First-principles data

crystal; symmetry; functional; unscreened Drude plasma energy [eV]; lowest unscreened intraband plasma energy over electric-field directions [eV]; lowest plasmon energy ħω_pl [eV]; localized surface plasmon resonance quality factor −ε_1/ε_2 at 633 nm; α_s (opaque sample) [%]; visible transmittance T_vis at a film thickness of 10 nm [%]
monoclinic Cu3Ni; C2/m; r2SCAN; 6.28; 6.08; 10.62; 0.59; 31; 26